First-principles data

WC run on Sr2TeSe in P4/mmm finished: shear modulus (Hill average) = 24.86 GPa, Young's modulus (Hill average) = 61.81 GPa, Poisson's ratio (Hill average) = 0.243, longitudinal speed of sound in a polycrystal = 3.911 km/s, transverse speed of sound in a polycrystal = 2.279 km/s, elastic Debye temperature = 234.4 K
DFT-PBEsol run on SnPbF4 in P4/mmm finished: shear modulus (Hill average) = 22.98 GPa, Young's modulus (Hill average) = 62.80 GPa, highest zone-centre vibration of the computed cell = 326.9 cm⁻¹, Poisson's ratio (Hill average) = 0.366, longitudinal speed of sound in a polycrystal = 4.037 km/s, transverse speed of sound in a polycrystal = 1.854 km/s
DFT-PBEsol run on SnGe2O6 in C2 finished: shear modulus (Hill average) = 13.60 GPa, Young's modulus (Hill average) = 35.14 GPa, Poisson's ratio (Hill average) = 0.292, longitudinal speed of sound in a polycrystal = 3.197 km/s, transverse speed of sound in a polycrystal = 1.734 km/s, elastic Debye temperature = 235.2 K
DFT-PBEsol run on Ga2AlP2Sb in P3m1 (remark: doubtful) finished: shear modulus (Hill average) = 35.47 GPa, Young's modulus (Hill average) = 91.20 GPa, elastic constant C11 = 120.6 GPa, elastic constant C12 = 55.44 GPa, elastic constant C13 = 35.50 GPa, elastic constant C33 = 144.0 GPa
MACE-MPA-0 (machine-learned potential) run on NaLiS3 in Cmc21 finished: shear modulus (Hill average) = 6.35 GPa, Young's modulus (Hill average) = 17.18 GPa, highest zone-centre vibration of the computed cell = 446.3 cm⁻¹, Poisson's ratio (Hill average) = 0.353, longitudinal speed of sound in a polycrystal = 3.817 km/s, transverse speed of sound in a polycrystal = 1.817 km/s
PET-OMat-S (machine-learned potential) run on ordered In0.5Ga0.5AlSeS2 in Pm finished: shear modulus (Hill average) = 12.35 GPa, Young's modulus (Hill average) = 31.83 GPa, highest zone-centre vibration of the computed cell = 434.6 cm⁻¹, energy of mixing from InGaAl2Se6 and InGaAl2S6 in the Pm structure = 9.606 meV/atom, Poisson's ratio (Hill average) = 0.288, longitudinal speed of sound in a polycrystal = 3.482 km/s
SevenNet-0 (machine-learned potential) run on WMoSi4 in C2/m finished: shear modulus (Hill average) = 58.11 GPa, Young's modulus (Hill average) = 159.8 GPa
PET-OMAD-S (machine-learned potential) run on Pt2CdSn in P-6m2 finished: shear modulus (Hill average) = 27.20 GPa, Young's modulus (Hill average) = 76.06 GPa, elastic constant C11 = 136.4 GPa, elastic constant C12 = 120.0 GPa, elastic constant C13 = 94.28 GPa, elastic constant C33 = 252.0 GPa
PET-MAD-S 1.6+D3(BJ) (machine-learned potential) run on AlB3N2P2 in P21/m finished: shear modulus (Hill average) = 30.73 GPa, Young's modulus (Hill average) = 77.08 GPa, highest zone-centre vibration of the computed cell = 1201 cm⁻¹, Poisson's ratio (Hill average) = 0.254
PET-OMat-S (machine-learned potential) run on Hf8C5 in R-3m finished: shear modulus (Hill average) = 104.5 GPa, Young's modulus (Hill average) = 261.2 GPa, elastic constant C11 = 330.6 GPa, elastic constant C12 = 93.92 GPa, elastic constant C13 = 97.53 GPa, elastic constant C33 = 322.9 GPa
PET-OMAD-S (machine-learned potential) run on NbW2Mo in Imm2 finished: shear modulus (Hill average) = 92.42 GPa, Young's modulus (Hill average) = 246.8 GPa, Poisson's ratio (Hill average) = 0.335, longitudinal speed of sound in a polycrystal = 5.083 km/s, transverse speed of sound in a polycrystal = 2.531 km/s, elastic Debye temperature = 335.4 K
MACE-MPA-0 (machine-learned potential) run on KNaSb2O6 in R3 finished: shear modulus (Hill average) = 30.10 GPa, Young's modulus (Hill average) = 75.36 GPa, highest zone-centre vibration of the computed cell = 633.8 cm⁻¹, energy of mixing from NaSbO3 and KSbO3 in the R-3 structure = 19.1 meV/atom, Poisson's ratio (Hill average) = 0.252, longitudinal speed of sound in a polycrystal = 4.524 km/s
MACE-MPA-0 (machine-learned potential) run on ordered Ta0.25Nb0.75As1.5P0.5 in Cm finished: shear modulus (Hill average) = 75.51 GPa, Young's modulus (Hill average) = 193.9 GPa, highest zone-centre vibration of the computed cell = 305.5 cm⁻¹, energy of mixing from Nb2As3P and Ta2As3P in the C2/m structure = -3.320 meV/atom
MACE-MPA-0 (machine-learned potential) run on ordered Cd0.5Zn0.5SnO3 in R3 finished: shear modulus (Hill average) = 35.57 GPa, Young's modulus (Hill average) = 97.73 GPa, elastic constant C11 = 248.1 GPa, elastic constant C12 = 124.5 GPa, elastic constant C13 = 74.91 GPa, elastic constant C33 = 162.1 GPa
MACE-MPA-0+D3(BJ) (machine-learned potential) run on BaSr2ZrTi2O9 in P-3m1 finished: shear modulus (Hill average) = 99.28 GPa, Young's modulus (Hill average) = 249.2 GPa, elastic constant C11 = 304.4 GPa, elastic constant C12 = 106.4 GPa, elastic constant C13 = 104.5 GPa, elastic constant C33 = 286.2 GPa
DFT-PBEsol run on ordered CsIn0.5Al0.5Cl3 in Fm-3m finished: shear modulus (Hill average) = 9.02 GPa, Young's modulus (Hill average) = 23.99 GPa, elastic constant C11 = 48.28 GPa, elastic constant C12 = 11.15 GPa, elastic constant C44 = 5.31 GPa, Poisson's ratio (Hill average) = 0.330